| formula | system | theory | remark | shortest distance from Nb to N [Å] | mean change in the bond vectors far from the dopants [Å] |
|---|---|---|---|---|---|
| a free-standing (001) film of 6 cation layers cut from polar orthorhombic (Pca21) ZrO2 | polar axis c, 1×2 cell, with 2 × (OH⁻ added on the positive face and H⁺ added on the negative face), doped with 1 Nb for Zr and 1 N for O per 53 Å² cell, dopants in the middle layers | r²SCAN+rVV10 | not checked against measurements | 1.94 | 0.02 |